Calculated properties

Within PBE+U, rhombohedral Ni₅CuO₈ (R3̄m) is found to have a volume of 10 Å3/atom. MgCd3Te4 (P1) (Cm order with 42% unlike pairs) was studied in GGA-PBEsol, where its volume equals 34 Å3/atom.